DFT results

HSE06 run on Ag2GaTe2Br (I-4m2) finished: net spin moment = 0.00 μ_B/atom
r²SCAN run on orthorhombic Nb4Mo2ZnSn (Pmmm, #47) finished: net spin moment = 0.00 μ_B/atom
r²SCAN run on MgFe2B2 (I4/mmm) finished: net spin moment = 0.00 μ_B/atom
r²SCAN run on monoclinic LiBH3 (C2/m, #12) finished: net spin moment = 0.00 μ_B/atom
r²SCAN run on tetragonal Sc2ZrN3 (P4/nmm, #129) finished: net spin moment = 0.00 μ_B/atom
r²SCAN run on orthorhombic Th2PtSi3 (Imm2, #44) finished: net spin moment = 0.00 μ_B/atom
r²SCAN run on orthorhombic Li2CaC (Pmmn, #59) finished: net spin moment = 0.00 μ_B/atom
r²SCAN run on rhombohedral Th2GeN2Se2 (R-3m, #166) finished: net spin moment = 0.00 μ_B/atom